Calculated properties

BN (space group P-6m2, no. 187), free-standing 2D crystal, 1-layer-thick film
functional: rev-vdW-DF2
cleaving energy: 0.34 J m-2

CrP2Se8V (space group C2, no. 5), free-standing 2D crystal, thickness of 2 layers
functional: r²SCAN+rVV10
cleaving energy: 0.29 J m-2

AsClTi (space group P3m1, no. 156), free-standing 2D crystal, thickness of 3 layers
functional: PBE+D3(BJ)
cleaving energy: 0.45 J m-2

graphite (C) (space group P6_3/mmc, no. 194), free-standing 2D crystal, thickness of 2 layers
functional: DFT-LDA
cleaving energy: 0.17 J m-2

SeTeW (space group Pm, no. 6), free-standing 2D crystal, 1-layer-thick film
functional: PBE+D3(BJ)
cleaving energy: 0.58 J m-2

2H-S2Ta (space group P6_3/mmc, no. 194), free-standing 2D crystal, thickness of 5 layers
functional: PBE+D3(BJ)
cleaving energy: 0.56 J m-2

MoReS4 (space group Cm), sheet, 2 layers
functional: PBE+D3(BJ)
cleaving energy: 0.59 J m-2

NbS2 (space group P63/mmc), sheet, 3 layers
functional: PBE+D3(BJ)
cleaving energy: 0.63 J m-2